Simulation summary

OFR2 gives tetragonal ditantalum silicide (Ta2Si) (I4/mcm) (-2.4% (110) biaxial strain) an average volume per atom of 15.4 Å^3/atom.